DFT results

Zn4TeSe3 (P-43m)
functional: PBEsol+D3
mh* (harmonic average over directions): 0.219 m_0
polycrystalline shear modulus in the Voigt-Reuss-Hill approximation: 22.36 GPa
VRH-averaged elastic modulus E: 60.51 GPa
C11: 87.07 GPa
C12: 59.48 GPa

Co7Sn4 (P-6m2)
functional: PET-OMat-S (machine-learned potential)
C44: 28.70 GPa

anatase hafnia, +3.6% shear deformation between [110] and [001]
functional: PET-OMat-S+D3(BJ) (machine-learned potential)
E_strain: 1.417 meV atom⁻¹
stress in shear: 0.892 GPa

Zn6S2Se3Te (Cm), -3.6% uniaxial strain along [010]
functional: GGA-PBEsol
E_strain: 7.960 meV atom⁻¹
uniaxial tensile stress (negative in compression): -3.153 GPa